Calculated properties

adsorbate-free W(110), surface W atom (bonded to 10 W, and to O and Cu of the adsorbate; level with the adsorbate-free surface's top heavy atom) beside the adsorbed product of the step Cu(acac)2 → Cu(acac)* + acac*, θ = 0.88 nm⁻² by RPBE ΔSCF on r2SCAN+rVV10 geometries (remark: its lab check passed, but had no case like this; the product may have lower forms) => E_B(W 4f7/2) (E_F = 0, calibrated to one experimental line) 31.34 eV, ΔBE(W 4f7/2) vs. the substrate peak -0.05 eV